DFT results

1. H interstitial at SiO$_{2}$/4H-SiC interfaces on the two polar faces, 1.0 Å into the 4H-SiC from interface 1, the Si face, (0001), of 4H-SiC against SiO2, bonded to 1 C + 1 Si at charge +1, bonded to 3 Si at charge -1: r²SCAN (remark: one site in one model; a metastable level in HSE06; its depth differs with its charge; the same calculation in HSE06 missed its lab check) (0/-1) charge transition level above the VBM of 4H-SiC 0.94 eV